Formula & Symmetry & Functional & Modulus of elasticity in shear [GPa] & Young's modulus [GPa] \\
\hline
tetragonal Ti₃ZrAs₂ & I4mm & r2SCAN+rVV10 & 73 & 189 \\